Calculated properties

| formula | symmetry | system | theory | remark | result | experiment |
|---|---|---|---|---|---|---|
| TiO | P-62m | Cr incorporated on the Ti sublattice (3-fold site), on 1 of 18 sublattice sites | HSE | - | electronic DOS in a window of about ±0.4 eV centered on the Fermi energy 0.096 states/eV per atom; near-E_F spin polarization 20.01 %; net spin magnetic moment per cell 2.108 μ_B | - |
| Bi2CaS4 | R-3m | - | HISS | - | theoretical E_g 2.3 eV | - |
| Bi8Pd3Pt | R-3 | (0001) slab, film thickness 7.8 Å | optB88-vdW | doubtful: it includes the strain energy of another functional's geometry | surface energy 0.8 J/m2 | - |
| PtSn2S6 | C2/m | isolated sheet, 1 monolayer | HSE06@PBE | - | theoretical smallest valence-to-conduction band gap at the same k-point 2.792 eV | - |
| NiAu2 | - | (001) film, about 13 Å thick, with Ag for the outermost Au | GGA-PBEsol | - | electron work function 4.3 eV | - |
| Ca4GeS5 | I4 | (100) slab, film thickness 13.3 Å | HSE | - | ionization potential (IP) 4.8 eV | - |
| Sc6Te2Se | C2/m | - | GGA-PBEsol | - | electronic DOS in a window of about ±0.4 eV centered on the Fermi energy 0.865 states/eV per atom | - |
| CuBaAsS4 | I-4 | neutral vacancy on the As sublattice, 28 atoms per supercell | r²SCAN | - | average nearest-neighbor outward relaxation at the defect site -0.286 Å; maximum host-atom displacement 2.877 Å | - |
| Zn4CdS2Se3 | R3m | (11-20) slab, film thickness 6.0 Å | HSE | - | mean NN distance 2.362 Å; separation of the film's two opposite outermost atomic planes 4.423 Å; shortest interatomic contact 2.264 Å | - |
| SiGe | P1 | Bi incorporated on the Si sublattice (site 6 of 7), on 1 of 14 sublattice sites | r²SCAN | - | theoretical maximum bandgap in the neighbourhood of the Fermi energy 0.553 eV; theoretical HOMO-LUMO gap 0.000 eV | Si0.5Ge0.5 (alloy, amorphous): optical gap 1.43 eV (film, hydrogenated a-Si,Ge:H, about 50 at.% Ge, magnetron sputtered, Tauc plot) |
| AlCdAgTe3 | Cm | (010) slab, film thickness 4.4 Å | r²SCAN+D4 | - | theoretical smallest valence-to-conduction band gap at the same k-point 2.331 eV | - |
| PbLi2GeSe4 | I-42m | (100) slab, film thickness 6.8 Å | HSE | - | theoretical smallest valence-to-conduction band gap at the same k-point 2.518 eV | - |
| MoTiSi | P31m | Hf incorporated on the Ti sublattice, on 1 of 9 sublattice sites | optB88-vdW | doubtful: it includes the strain energy of another functional's geometry | energy of substitution 0.0 eV | - |
| AuPd2AgO4 | P2/m | - | GGA-PBEsol | - | electronic DOS in a window of about ±0.4 eV centered on the Fermi energy 0.278 states/eV per atom | - |
| In6ScCa | P4/mmm | neutral Ca self-interstitial, 32 atoms per supercell | optB88-vdW | - | electronic DOS in a window of about ±0.4 eV centered on the Fermi energy 0.506 states/eV per atom | - |
| MnNaK2Cl6 | I4/m | - | PBEsol+U | - | largest atomic spin magnetic moment 3.991 μ_B | - |
| AgPd3Ca2As4 | P-4m2 | - | GGA-PBEsol | - | electronic DOS in a window of about ±0.4 eV centered on the Fermi energy 0.354 states/eV per atom | - |
| CuAuY2Si2 | P-6m2 | Pt incorporated on the Cu sublattice, on 1 of 4 sublattice sites | HSE12s | - | electronic DOS in a window of about ±0.4 eV centered on the Fermi energy 0.238 states/eV per atom | - |
| PtBaGe | P213 | (001) slab, film thickness 13.5 Å | r²SCAN | - | electronic DOS in a window of about ±0.2 eV centered on the Fermi energy 0.389 states/eV per atom | - |
| Sr2IrAuC | P4/mmm | Ba substituting for Sr, 1 in 12 | GGA-PBEsol | - | energy of substitution 0.2 eV | - |
| ZrAuInTe3 | - | (010)-oriented film, thickness t ≈ 8 Å (ordered-cell indices), Hg substitution at the outermost In sites | MS1 | - | electronic DOS in a window of about ±0.2 eV centered on the Fermi energy 0.580 states/eV per atom | - |
| PbAgDy | P63mc | - | HISS | - | electronic DOS in a window of about ±0.2 eV centered on the Fermi energy 0.109 states/eV per atom; near-E_F spin polarization 35.50 %; largest atomic spin magnetic moment 5.057 μ_B | - |
| Sc6Ge2PS3 | C2/m | neutral vacancy on the Ge sublattice, 36 atoms per supercell | optPBE-vdW | - | electronic DOS in a window of about ±0.4 eV centered on the Fermi energy 0.341 states/eV per atom | - |
| CoNbSi | P4/nmm | In incorporated on the Si sublattice, on 1 of 8 sublattice sites | HSE | doubtful: it includes the strain energy of another functional's geometry | energy of substitution 3.6 eV | - |